Computed values

Calculations on CuMo2Ti2 in I4/mmm with vdW-DF2 yield an electronic DOS in a window of about ±0.2 eV centered on the Fermi energy of 1.046 states/eV per atom.
With r²SCAN+rVV10, we obtain for GaIr2Mg in P4/mmm (biaxially strained by +1.5% in the (100) plane, cell otherwise fixed) an electronic DOS in a window of about ±0.2 eV centered on the Fermi energy of 0.258 states/eV per atom, a mean Fermi speed of 9.352 10⁵ m/s, an energy relative to the unstrained structure of 9.291 meV per atom and an average of the two in-plane principal stresses (tension taken as positive) of 6.907 GPa.
With vdW-DF-C09, we obtain for Ir3V in Pm-3m an electronic DOS in a window of about ±0.2 eV centered on the Fermi energy of 0.544 states/eV per atom and a mean Fermi speed of 4.790 10⁵ m/s.
Calculations on full-Heusler SnPd2Hf (cell parameters taken from TiPd2Sn) with vdW-DF3-opt2 yield an electronic DOS in a window of about ±0.2 eV centered on the Fermi energy of 0.383 states/eV per atom and a mean Fermi speed of 5.617 10⁵ m/s.
With HISS, we obtain for BiAuSr in I4_1md an electronic DOS in a window of about ±0.2 eV centered on the Fermi energy of 0.211 states/eV per atom.
With LDA (VWN), we obtain for PtTe in R-3m ((0001) plane strained biaxially by -0.8%) an electronic DOS in a window of about ±0.2 eV centered on the Fermi energy of 0.466 states/eV per atom and a mean Fermi speed of 7.948 10⁵ m/s.
Calculations on PtCoH6 in R-3 with PBEsol yield an electronic DOS in a window of about ±0.2 eV centered on the Fermi energy of 0.175 states/eV per atom, a spin polarization near EF of 3.03 %, a Voigt–Reuss–Hill shear modulus of 24.83 GPa, an E_VRH of 66.62 GPa, an elastic tensor component C11 of 105.4 GPa and an elastic tensor component C12 of 46.17 GPa.
With r2SCAN, we obtain for Ti2Pt3 in C2/m an electronic DOS in a window of about ±0.2 eV centered on the Fermi energy of 0.802 states/eV per atom, an orientationally averaged unscreened plasma frequency of 3.171 eV and a mean ρ0 × λ over crystal directions of 13.77 10⁻¹⁶ Ω m².
With HSE06, we obtain for GaLi3 in Fm-3m (cell parameters taken from Li3Au) an electronic DOS in a window of about ±0.2 eV centered on the Fermi energy of 0.332 states/eV per atom and a mean Fermi speed of 9.665 10⁵ m/s.
Calculations on NiSi2 in Fm-3m with HSE06 yield an electronic DOS in a window of about ±0.2 eV centered on the Fermi energy of 0.239 states/eV per atom and a mean Fermi speed of 7.604 10⁵ m/s.
With LDA, we obtain for ordered Ta0.5Nb0.5Mo3 in P4/mmm an electronic DOS in a window of about ±0.2 eV centered on the Fermi energy of 0.485 states/eV per atom.
With PBEsol, we obtain for L12 GaPt3 in Pm-3m an electronic DOS in a window of about ±0.2 eV centered on the Fermi energy of 0.624 states/eV per atom and a mean Fermi speed of 3.592 10⁵ m/s.